According to HSE06 hybrid DFT, the B-Sn pair (B_Ge–Sn_Ge) in zinc-blende SiGe (No. 216) (atomically ordered alloy) (remark: B_Ge–Sn_Ge(-1) can rearrange into a lower defect) has a magnetic moment (q = -1) of 0 Bohr magnetons.
At the r2SCAN meta-GGA level, the triclinic zinc molybdate (01-1) surface (No. 2) (top layer O, then 2 O, from the bulk band edges) shows an ionisation energy of 7.55 eV.
According to HSE06 hybrid DFT, the triclinic TiNbSbO6 (010) surface (No. 2) (top layer O, then O and O, from the bulk band edges) has an ionisation energy of 7.77 eV.
At the r2SCAN meta-GGA level, the tetragonal La3MoN5 (112) surface (No. 140) (top layer half a plane of La4N2, then 2 N) shows a calculated surface gap of 1.00 eV.
According to HSE06 hybrid DFT, Al at the Mg position in orthorhombic magnesium diselenite (No. 60) has a (+/-) level relative to the valence band maximum of 3.08 eV and a (+/-) level's depth below the conduction band minimum of 1.31 eV.
According to r2SCAN meta-GGA, the cubic HfNiCuIn (100) surface (No. 216) (top layer half a plane of NiCu, then HfIn) has an average surface stress (fxx + fyy)/2 (positive in tension) of 1.6 N/m.
According to HSE06 hybrid DFT, the spinel magnesium gallate (100) surface (No. 227) (top layer half a plane of Mg, then 2 O, from the bulk band edges) has an ionisation energy of 7.65 eV.
At the r2SCAN meta-GGA level, the (001) surface of inverse spinel CuGa2O4 (Imma) (ending in half a plane of Ga over 2 O) shows a surface energy γ of 1.17 J/m^2.
According to r2SCAN+U, the triclinic Ba2NdMoO6 (010) surface (No. 2) (top layer half a plane of Nd, then BaO2) (remark: The ionisation energy lies outside the usual range, so it may be wrong; 4f moments left out) has an on-site magnetic moment μ of the outermost Mo atoms of 0.47 Bohr magnetons.
At the r2SCAN meta-GGA level, Co and Sn on each other's sites in hexagonal CoSn (No. 191) (charge: 0) shows an energy cost of swapping two nearby atoms of 3.48 eV.
At the r2SCAN+rVV10 level, the orthorhombic silicon ditelluride (110) surface (No. 72) (top layer Te, then Te and 2 Si) shows a calculated surface gap of 0.36 eV.
At the r2SCAN meta-GGA level, the hexagonal Au2Al2Sn (0001) surface (No. 194) (top layer Sn, then Au and, on the other side, top layer Au, then Al) shows a surface energy averaged over both terminations of 0.90 J/m^2 and an average isotropic surface stress (positive = tensile) of -0.5 N/m.